Calculated properties

- reaction of adsorbed Rh(CH₂CHCH₂)₃ with adsorbed H to give adsorbed Rh(CH₂CHCH₂)₂ and adsorbed CH₃CHCH₂ on Rh(111) pre-covered with 5.1 H atoms per nm², A = 1.57 nm²: RPBE//rev-vdW-DF2 (remark: a lower path, on which other bonds change too, may exist; only an estimate, as no saddle converged; the clean surface's cell may differ in width; the clean surface's value is doubtful) ΔE_a,app (covered − clean), with gas-phase reference states 0.09 eV
- reaction Co(iPr-dad)* → Co* + iPr-dad* on Co/Si-terminated CoSi(100), iPr-dad: 1,4-diisopropyl-1,4-diazabutadiene: harmonic transition-state theory on r²SCAN+rVV10//rev-vdW-DF2 (remark: the same calculation in rev-vdW-DF2 missed its lab check on barriers; the energy of spin polarization is rev-vdW-DF2's; the barrier may be too low, as DFT didn't follow the whole path; a much lower path may exist; the slab's lower magnetic state isn't used) log10(k_f/s⁻¹) at 200 °C -8.2, log10(k_f/s⁻¹) at 300 °C -4.4, log10(k_f/s⁻¹) at 400 °C -1.8, lg(k_rev/s⁻¹) at 300 °C, site-normalised, unit coverages 2.0
- gas-phase reaction InEt3 → InEt2 + Et: PBE0-D3(BJ) (remark: not checked against measurements) BDE at 298 K 226.5 kJ mol⁻¹, reaction entropy ΔS_r (298 K, 1 bar) 189 J/(mol K)
- amorphous SiO₂ with 4.1 OH per 100 Å² of surface, tetrakis(tert-butoxo)hafnium adsorbed on a full inhibitor layer of acetic acid (bound by AcOH + OH* → C2H3O2* + H2O; 3.4 per nm²), less one molecule per cell,, supercell area of 1.45 nm²: ωB97M-V//r²SCAN+rVV10 (remark: not checked against measurements; one patch of a glass that a learned potential made; the slab has a lower form) adsorption energy of the intact molecule, negative when bound -1.22 eV